r2SCAN with spin-orbit coupling, self-consistent gives tetragonal manganese distannide (MnSn2) (space group I4/mcm) a MAE per unit volume K in r2SCAN with self-consistent spin-orbit coupling of -0.986 MJ/m³ and a MCA energy per magnetic atom calculated self-consistently with r²SCAN of -0.391 meV.

r2SCAN with spin-orbit coupling, self-consistent predicts that tetragonal Fe5GeB2 (space group I4/mcm) has a MAE per unit volume K in r2SCAN with self-consistent spin-orbit coupling of -0.53 MJ/m³ and a MCA energy per magnetic atom calculated self-consistently with r²SCAN of -0.054 meV.

r2SCAN with spin-orbit coupling, self-consistent gives tetragonal Fe3Ni4Al (space group I4/mmm) a MAE per unit volume K in r2SCAN with self-consistent spin-orbit coupling of -0.75 MJ/m³ and a MCA energy per magnetic atom calculated self-consistently with r²SCAN of -0.061 meV.

r2SCAN with spin-orbit coupling, self-consistent predicts that hexagonal W2Mn3Si (space group P6_3/mmc) has a MAE per unit volume K in r2SCAN with self-consistent spin-orbit coupling of 6.03 MJ/m³ and a MCA energy per magnetic atom calculated self-consistently with r²SCAN of 0.9539 meV.